* B4N3P [No. 156], (11-20) facet, slab thickness = 6.7 Å: r²SCAN (remark: doubtful: it includes the strain energy of another functional's geometry) γ_surf 0.22 J m⁻²
* Cu5Zn [No. 164]: PBE electronic density of states near the Fermi level (within about 0.2 eV) 0.295 states/eV per atom
* AgCd [No. 221], neutral silver on the cadmium site (Ag_Cd), supercell of 32 atoms: PBEsol electronic density of states near the Fermi level (within about 0.4 eV) 0.251 states/eV per atom
* Ta3Ti [No. 225], (110) facet, slab thickness = 7.0 Å: PBE γ_surf 2.18 J m⁻²
* γ-TeO2 [No. 19], (010) facet, slab thickness = 10.2 Å: HSE06@PBE calculated energy gap 4.14 eV; vs observed: bulk TeO2 (amorphous): optical gap = 3.44 eV
* Cd2HgZnS4 [No. 156], silver atom occupying a mercury lattice site (Ag_Hg), 1 in every 4 substituted: PBEsol+U (remark: doubtful: the moment doesn't fit the electron count, so bands are partly filled on this k-mesh) total magnetic moment per cell 0.558 μ_B, highest spin moment of any atom 0.091 μ_B
* Na3SbSe3 [No. 198], neutral selenium on the antimony site (Se_Sb), supercell of 28 atoms: r²SCAN total magnetic moment per cell 1 μ_B, highest spin moment of any atom 0.173 μ_B
* W4Ag [No. 139]: PBEsol elastic tensor component C33 290.8 GPa, elastic tensor component C44 112.3 GPa
* MgZn2Te3 [Imm2], (100) surface, 6.5 Å film: LDA IP 5.57 eV
* Ta2NbVO10 [Pm]: PBE0 calculated energy gap 3.58 eV
* Sc2SeTe2 [No. 187], neutral selenium on the tellurium site (Se_Te), supercell of 35 atoms: PBE avg. 1NN radial relaxation around the defect (+ outward, − inward) -0.126 Å, maximum atomic displacement in the host lattice 0.484 Å
* Cs2PbSnI4Br2 [No. 47]: PBEsol density 4.666 g/cm3, mean distance to the closest neighbouring atom 3.265 Å, a-axis length 5.992 Å, b-axis lattice constant 6.029 Å, c lattice constant 12.40 Å, average distance between Br and its 2 nearest neighbours 3.005 Å
* InGa3P2As2 [Fmm2]: PBE incompressibility 64 GPa
* CsLiCl2 [No. 129]: PBEsol cell volume per atom 27.4 Å³/atom
* Fe2CoAl [No. 123], (110) facet, slab thickness = 5.7 Å: MACE-MPA-0 (machine-learned potential) γ_surf 1.94 J m⁻²
* W3AlMo2N6 [Cm]: PET-OMat-S (machine-learned potential) incompressibility 329 GPa